{"compound": "antiparallel bilayer of PtSe2 on GaSe midway between AbbA BaC and AbbA CbA stacking", "system": "site letters run upward, cations lowercase and anions uppercase, layers constrained to equal in-plane lattice constants", "method": "r²SCAN+rVV10", "remark": "not checked against measurements", "sliding energy relative to the AbbA BaC registry [meV per unit cell]": 16.21, "perpendicular distance between facing atomic planes of neighbouring layers [Å]": 3.314, "Δφ (electrostatic potential in vacuum, above minus below) [mV]": -135.8}
{"compound": "antiparallel SnSe₂/GaSe heterobilayer with AbbA AcB stacking (SnSe₂ on top)", "system": "site letters run upward, cations lowercase and anions uppercase, layers constrained to equal in-plane lattice constants", "method": "HSE06-D3(BJ) on r²SCAN+rVV10 geometries", "remark": "not checked against measurements; sensitive to the layer spacing, which this method didn't relax", "sliding energy relative to the AbbA BaC registry [meV per unit cell]": 112.89}
{"compound": "an antiparallel bilayer of SnS2 on GaS in AbbA AcB stacking", "system": "sites lettered from the bottom, anions in capitals, strained to a common lattice", "method": "DFT (LDA)", "remark": "not checked against measurements", "sliding energy relative to the AbbA BaC registry [meV per unit cell]": 60.00, "perpendicular distance between facing atomic planes of neighbouring layers [Å]": 3.675, "Δφ (electrostatic potential in vacuum, above minus below) [mV]": -26.4}
{"compound": "antiparallel-stacked heterobilayer of PtS₂ atop GaS with the stacking sequence AbbA CbA", "system": "site letters run upward, cations lowercase and anions uppercase, layers constrained to equal in-plane lattice constants", "method": "rev-vdW-DF2", "remark": "not checked against measurements; sensitive to the choice of valence shells", "sliding energy relative to the AbbA BaC registry [meV per unit cell]": -9.32, "perpendicular distance between facing atomic planes of neighbouring layers [Å]": 2.909}